A neutral missing zinc atom (V<sub>Zn</sub>) in FeRhPdZn (F-43m) (supercell size: 32 atoms) was studied in PBEsol+DMFT, where its largest long-lived d-shell local moment in the paramagnetic state equals 2.925 Bohr magnetons and its largest instantaneous d-shell magnetic moment equals 3.046 Bohr magnetons.